Ti2Ru4Ni2B in I4/mmm
functional: hybrid DFT (HSE06)
theoretical E_gap: 0.00 eV

Ge4RuP4 in P1, #1, under uniaxial strain of -1.5% in the [100] direction
functional: hybrid DFT (HSE06)
a-axis length: 4.988 angstrom
b lattice parameter: 5.768 angstrom
unit-cell edge length c: 6.336 angstrom
ρ: 5.333 g cm⁻³
mean nearest-neighbor separation: 2.330 angstrom
min. P–1NN distance: 2.290 angstrom

PtHf2Ge in P21/m, #11, (001) plane strained biaxially by +1%
functional: DFT (r2SCAN)
maximum first-shell bond length around germanium: 3.053 angstrom
lattice strain perpendicular to the (001) planes: -1.208 %

Ga2Hf7O6 in C2/m, #12
functional: PET-OMat-S (machine-learned potential)
remark: without LO-TO splitting
highest phonon wavenumber at q = 0 (without LO–TO splitting): 573 1/cm

Al4PtNi7 in Pm, #6
functional: DFT (PBEsol)
density of electronic states g(E) within roughly 0.4 eV on either side of the Fermi level: 0.594 states/eV per atom

Zn4MgSe4Te in Imm2, #44, (001) plane strained biaxially by -2.4%
functional: BLYP
theoretical E_gap: 1.28 eV

Bi2NiRuHf2 in I-42d, #122
functional: SevenNet-0 (machine-learned potential)
second-order elastic constant C44: 17.97 GPa
Poisson's ratio (Hill): 0.412
aggregate compressional wave velocity VP: 3.594 km s⁻¹
polycrystalline shear wave velocity: 1.388 km s⁻¹
θD^el: 168.9 K

PdCr2B2 in Immm, #71
functional: DFT (PBEsol)
remark: not the ground state; doubtful
mean atomic volume: 9.8 Å³/atom

Pt4Pd2Ge3 in Amm2, #38, under uniaxial strain of +1% in the [010] direction
functional: DFT (r2SCAN)
a-axis length: 3.587 angstrom
b lattice parameter: 11.76 angstrom
unit-cell edge length c: 6.569 angstrom
ρ: 14.51 g cm⁻³
mean nearest-neighbor separation: 2.503 angstrom
min. Ge–1NN distance: 2.440 angstrom

Pt5Li in P4/mmm
functional: PET-OMat-S (machine-learned potential)
ΔHf: -0.16 eV per atom

KCsTeSe in P3m1, #156, under uniaxial strain of +1.2% in the [11-20] direction
functional: mTASK
theoretical E_gap: 2.11 eV

Mg3Ag2CuY3 in P-62m, #189
functional: DFT (PBEsol)
mean atomic volume: 22.0 Å³/atom

monoclinic Cu2GeS3
functional: DFT (PBEsol)
harmonic mean of the directional hole effective masses: 0.282 m₀

CuO2 in P42/mnm, #136
functional: SevenNet-0 (machine-learned potential)
remark: doubtful: it includes the strain energy of another functional's geometry
ΔE (vs. Cmcm phase): -71.63 meV per atom

InAl4Sb2As3 in I-4m2
functional: optB86b-vdW
harmonic mean of the directional hole effective masses: 0.148 m₀

AlAu7 in I4/mmm, #139
functional: hybrid DFT (HSE06)
remark: doubtful: it includes the strain energy of another functional's geometry
ΔHf: -0.12 eV per atom